formula & case & theory & remark & IAO-derived net atomic charge q(F) in the ground state [e] \\
\hline
nitrided SiO2 film on the Si(001) substrate & added F atom (bonded to 1 Si at 1.64 Å; 1.5 Å into the Si from the interface) at a regular Si-Si bond with added 2 F (charge 0; 1.3 Å into the Si from the interface) in a stack & HSE06 & one small model of the interface & -0.55 \\
4H-SiC(11-20)/SiO2 interface structure & added F atom (bonded to 1 Si at 1.59 Å; 0.5 Å into the amorphous SiO2 from the interface) at a Si dangling bond (backed by three C) with added F (charge 0; 0.2 Å into the 4H-SiC from the interface) in a stack & HSE06 & one small model of the interface & -0.52 \\